First-principles data

LAK on r2SCAN geometries predicts that an In atom (with a share of the trapped electrons; neighbours O at 2.14, 2.16, 2.45 and 2.48 Å; nearest metal In at 2.97 Å; 2.95 Å from the defect) at interstitial H (charge -1; as a hydroxyl; nearest metals Zn at 2.5 Å, In at 2.8 Å, Ga at 2.9 Å, In at 2.9 Å and Ga at 3.5 Å) in low-density a-InGaZnO<sub>4</sub> model with ρ = 4.75 g·cm⁻³ (remark: such values missed their lab check, which had only other elements; a learned potential made the glass; it may ionize in a larger cell; metals trap two of the electrons, and in HSE06 such forms are almost never as stable as charge +1; includes a lasting rearrangement of the glass) has a quadrupole coupling C_Q of ¹¹⁵In of 349 MHz and a field-gradient asymmetry η of 0.70.